Simulation summary

Task: estimate the HSE06 on r2SCAN geometries result for an O atom (bonded to 1 In, 1 Ga and 1 Zn; 3.66 Å from the defect) at an O vacancy (charge 0; the missing O was bonded to 2 Ga and 2 Zn; nearest metals Ga at 1.4 Å, Zn at 1.6 Å, Zn at 2.3 Å, Ga at 2.4 Å and Zn at 3.5 Å) in glassy InGaZnO4 (remark: such values missed their lab check; a learned potential made the glass).
Answer: ¹⁷O quadrupolar coupling constant C_Q 5.16 MHz